1. Sc4Ni2PdAg (R-3m): DFT (r2SCAN) mean Sc Bader volume 11.2 Å^3, mean Ni Bader volume 21.7 Å^3, mean Pd Bader volume 25.3 Å^3, mean Ag Bader volume 24.9 Å^3
2. SrCaB2O5 (Pbca): DFT (r2SCAN) mean Sr Bader volume 17.3 Å^3, mean Ca Bader volume 11.5 Å^3, mean B Bader volume 1.6 Å^3, mean O Bader volume 16.2 Å^3